Computed values

Crystal	Case	Functional	Remark	Result
otherwise clean, 2×1-reconstructed (001) face of silicon with rebonded steps of type SB	reaction H* + H* → H2(g) (recombinative desorption) at the two atoms of the upper terrace's last dimer (Ge-H and Ge-H), 4.73 nm² slab cell	transition-state theory on RPBE//r²SCAN+rVV10	r2SCAN+rVV10 missed its lab check on barriers; the steps were kept buckled, though a level form with spins is lower in some methods	log10(k/s⁻¹) at 400 °C 2.1; log10(k/s⁻¹) at 600 °C 4.9; log10(k/s⁻¹) at 800 °C 6.6; log10(k/s⁻¹) at 1000 °C 7.8
α-cristobalite SiO2(101) with 4.9 single silanols per nm²	reaction O-AlEt2* + H2O + H2O → O-AlEt(OH)* + C2H6 + H2O (co-reactant's ligand exchange; following O-H* + AlEt3 → O-AlEt2* + C2H6; the grafted Al is bonded to one O and one OH of the surface), 1.63 nm² cell	transition-state theory on r²SCAN+rVV10	this method missed its lab check on barriers	log10 of the rate coefficient in s⁻¹ for crossing the barrier out of the adsorbed state at 100 °C 4.2; log10 of the rate coefficient in s⁻¹ for crossing the barrier out of the adsorbed state at 200 °C 5.8; log10 of the rate coefficient in s⁻¹ for crossing the barrier out of the adsorbed state at 300 °C 6.9; log10 of the rate coefficient in s⁻¹ for crossing the barrier out of the adsorbed state at 400 °C 7.6
Si(100) 2×1 with both atoms of every dimer bearing one H	etch step (*Si)2SiF2 + HF(g) + NH3(g) → (*Si)SiF3 + *SiH + NH3(g) (HF breaking the Si-Si back bond, with NH3 as the proton's relay; once the site has reacted with 1 HF), lateral cell area of 1.18 nm²	transition-state theory on RPBE//r²SCAN+rVV10	r2SCAN+rVV10 missed its lab check on barriers	log10 of the unimolecular rate constant in s⁻¹ at 25 °C, adsorbed state to transition state -0.6
hydroxylated MgO(111), with 13.1 bridging OH per nm²	reaction O-H* + InMe3 → O-InMe2* + CH4 (first ligand exchange), periodic cell with a 0.91 nm² cross section	transition-state theory on HSE06-D3(BJ)//r²SCAN+rVV10	r2SCAN+rVV10 missed its lab check on barriers	common logarithm of the rate coefficient in s⁻¹ for reaction from the adsorbed state at T = 100 °C 2.4; common logarithm of the rate coefficient in s⁻¹ for reaction from the adsorbed state at T = 200 °C 4.6; common logarithm of the rate coefficient in s⁻¹ for reaction from the adsorbed state at T = 300 °C 6.0; common logarithm of the rate coefficient in s⁻¹ for reaction from the adsorbed state at T = 400 °C 7.0
hydrogen-terminated germanium (110) with one Ge-H bond per top-layer atom	etch step (*Ge)(*GeH)2GeF + HF(g) + HF(g) → (*Ge)(*GeH)GeF2 + *GeH2 + HF(g) (HF breaking the Ge-Ge chain bond, with a second HF as the proton's relay), periodic slab with a lateral area of 1.36 nm²	transition-state theory on HSE06-D3(BJ)//r²SCAN+rVV10 with a ωB97M-V cluster correction	r2SCAN+rVV10 missed its lab check on barriers	common logarithm of the rate coefficient in s⁻¹ for crossing the barrier from the adsorbed state at 25 °C -28.9; common logarithm of the rate coefficient in s⁻¹ for crossing the barrier from the adsorbed state at 250 °C -11.2; common logarithm of the rate coefficient in s⁻¹ for crossing the barrier from the adsorbed state at 600 °C -1.8
bare (-111) surface of monoclinic HfO2	ligand transfer O* + NbF5 → O-NbF4* + F*, which hands F to a top Hf atom (originally bonded to 6 O), lateral cell area of 1.31 nm²	transition-state theory on rev-vdW-DF2//r²SCAN+rVV10	not checked against measurements; a higher saddle may lie on the way	log10 of the unimolecular rate constant in s⁻¹ at 150 °C, adsorbed state to transition state 7.1; log10 of the unimolecular rate constant in s⁻¹ at 250 °C, adsorbed state to transition state 8.1; log10 of the unimolecular rate constant in s⁻¹ at 350 °C, adsorbed state to transition state 8.8
adsorbate-free Si(001)-(2×1) strained biaxially by −1.5% in the surface plane	reaction C (second layer) + Si (top layer) → C (top layer) + Si (second layer) (direct exchange between the top two layers; the two bonded atoms swap places directly, with no adatom or vacancy to help), 2.29 nm² slab cell	transition-state theory on RPBE//r²SCAN+rVV10	not checked against measurements; a bare dimer is flat rather than buckled in some state	log10(k/s⁻¹) at 400 °C -4.0; log10(k/s⁻¹) at 600 °C 0.0; log10(k/s⁻¹) at 800 °C 2.4; log10(k/s⁻¹) at 1000 °C 4.1
clean Si(001)-2×1 having a lone arsenic atom in the subsurface position just under the site	reaction PH3(g) → PH2* + H* (dissociative adsorption) at the two atoms of one dimer (bare Si and bare Si), 2.36 nm² slab cell	transition-state theory on RPBE//r²SCAN+rVV10	r2SCAN+rVV10 missed its lab check on barriers	log10 of the rate coefficient in s⁻¹ for crossing the barrier out of the adsorbed state at 800 °C 9.5; log10 of the rate coefficient in s⁻¹ for crossing the barrier out of the adsorbed state at 1000 °C 10.0
adsorbate-free Si(001)-(2×1) strained biaxially by +3.0% in the surface plane	reaction Ga (adatom) + Si (top layer) → Ga (top layer) + Si (adatom) (an adatom's exchange into the top layer), 2.51 nm² slab cell	transition-state theory on rev-vdW-DF2//r²SCAN+rVV10	not checked against measurements; a bare dimer is flat rather than buckled in some state; on this stretched face a flat dimer may be lower	log10(k/s⁻¹) at 400 °C 1.6; log10(k/s⁻¹) at 600 °C 4.1; log10(k/s⁻¹) at 800 °C 5.7; log10(k/s⁻¹) at 1000 °C 6.8
hydroxylated α-Al2O3(0001), with 15.3 bridging OH per nm²	reaction O-H* + RuCp2 → O-Ru(C5H5)* + CpH (first ligand exchange), 1.37 nm² cell	transition-state theory on HSE06-D3(BJ)//r²SCAN+rVV10	r2SCAN+rVV10 missed its lab check on barriers; a lower path may exist	log10 of the rate coefficient in s⁻¹ for crossing the barrier out of the adsorbed state at 100 °C -37.4; log10 of the rate coefficient in s⁻¹ for crossing the barrier out of the adsorbed state at 200 °C -26.7; log10 of the rate coefficient in s⁻¹ for crossing the barrier out of the adsorbed state at 300 °C -19.8; log10 of the rate coefficient in s⁻¹ for crossing the barrier out of the adsorbed state at 400 °C -14.9